DFT results

* RbNb$_{2}$MoRe$_{3}$Te$_{6}$ (space group Pm, No. 6): r²SCAN bulk modulus B$_{0}$ 21 GPa
* CeCu3Ir4O12 (space group Im-3, No. 204): r²SCAN+U bulk modulus B$_{0}$ 242 GPa
* LuRhAs (space group P-62m): r²SCAN bulk modulus B$_{0}$ 144 GPa
* NbWC (space group R3m, No. 160): r²SCAN bulk modulus B$_{0}$ 273 GPa
* MgHg$_{2}$ (space group I4/mmm, No. 139): r²SCAN bulk modulus B$_{0}$ 51 GPa
* Y2AuZn2Sn (space group P3m1): r²SCAN bulk modulus B$_{0}$ 80 GPa
* Fe$_{2}$Se$_{3}$S (space group Pm, No. 6): r²SCAN+rVV10 bulk modulus B$_{0}$ 136 GPa
* Hf$_{2}$CS MAX phase: GGA-PBE bulk modulus B$_{0}$ 175 GPa
* LiIr$_{3}$ (space group P6$_{3}$/mmc, No. 194): r²SCAN bulk modulus B$_{0}$ 206 GPa
* YZrAu$_{2}$ (space group Fm-3m, No. 225): GGA-PBE bulk modulus B$_{0}$ 106 GPa
* Ti2Cd5Zn2B2 (space group P-6m2): r²SCAN bulk modulus B$_{0}$ 88 GPa
* LiCu2Sn (space group Pmmn): r²SCAN bulk modulus B$_{0}$ 82 GPa
* Nd$_{2}$TiNb$_{2}$O$_{10}$ (space group P2$_{1}$/c, No. 14): r²SCAN+rVV10 bulk modulus B$_{0}$ 191 GPa
* VCrBC (space group Cmcm, No. 63): r²SCAN bulk modulus B$_{0}$ 307 GPa
* NdSb (space group Fm-3m, No. 225): r²SCAN bulk modulus B$_{0}$ 59 GPa
* Th$_{2}$Se$_{3}$S (space group P2$_{1}$, No. 4): r²SCAN+rVV10 bulk modulus B$_{0}$ 49 GPa